The (010) surface plane of silver(II,III) oxide (Ag3O4) (P2_1/c, no. 14) (9.2 Å thick layer) was studied in LDA, where its density of states within about 0.2 eV of the Fermi level equals 0.605 states/eV per atom.
Within r²SCAN, antifluorite diberyllium boride (110) (Fm-3m, no. 225) (9.7 Å thick layer) is found to have a density of states within about 0.2 eV of the Fermi level of 0.236 states/eV per atom.